Computed values

inverse perovskite Ca3OSn, substitutional Na on the Ca site (Na(Ca)), 8.33% Na-doped | r2SCAN meta-GGA | calculated electronic gap between occupied and empty levels: 0.000 eV
Ti2WRu6Al3 (P-3m1), Ag substituting for Ti, 1 in 6 | r2SCAN meta-GGA | density of states N(E) averaged over approximately EF ± 0.4 eV: 0.286 states/eV per atom
AsCr6N2P (I-42m, #121) | r2SCAN meta-GGA (remark: doubtful) | E_f: -0.30 eV/atom
AsCuPd5 (P4/mmm, #123) | r2SCAN meta-GGA | a-axis lattice constant: 3.954 Å | length of lattice vector c: 6.804 Å
Hf2La2O5Se2 (I4/mmm, #139), (101) surface plane, thickness t = 8.0 Å | r2SCAN meta-GGA | surface energy per unit area: 0.97 J m⁻²
Nb14SnV (P4/mmm, #123), substitutional Mo on the Nb site (Mo(Nb)) (site 3 of 5), substituted fraction x = 1/28 | r2SCAN meta-GGA | ΔE_sub: -0.10 eV
2H-S2W | rVV10 | a-axis lattice constant: 3.214 Å | length of lattice vector c: 12.48 Å [experiment: a = 3.16 Å (2H)]
ordered Hf0.75Zr0.25SeH2 (R3m, #160) | HSE06 hybrid DFT | E_f: -0.88 eV/atom
Co4InSe8 (F-43m, #216), neutral In antisite on the Co site (In(Co)), 26-site supercell, all Δμ = 0 relative to the elemental phases | GGA-PBEsol | formation energy E_f: 0.25 eV
NbMoSn2S8 (Pmm2) | rVV10 | density of states N(E) averaged over approximately EF ± 0.4 eV: 0.511 states/eV per atom
KLiTe2Zn (C2/m, #12), (100) surface plane, thickness t = 6.0 Å | SCAN+rVV10 (remark: doubtful: it includes the strain energy of another functional's geometry) | surface energy per unit area: 0.35 J m⁻²
Cl2NbSe2 (P-1, #2) | HSE06+D3 (remark: doubtful) | electron effective mass: 1.23 m_0
Ir3Si2 (P-3m1, #164), (11-20) surface plane, thickness t = 6.0 Å | GGA-PBEsol | workfunction: 5.16 eV
Rb2PBr5 (I4mm), (100) surface, 19.3 Å film | mBEEF | calculated lowest direct bandgap: 2.608 eV
Sb2SeTe2 (P2/m) | rev-vdW-DF2 | G_Hill: 18.00 GPa | Young's modulus (Voigt–Reuss–Hill average): 44.63 GPa | VRH Poisson's ratio: 0.240
Al2Ru3Ti, film, in (010) orientation,, approximately 13 Å thick, {110} in cubic notation, with gallium replacing the outermost aluminum | HSE06 hybrid DFT | density of states N(E) averaged over approximately EF ± 0.2 eV: 0.464 states/eV per atom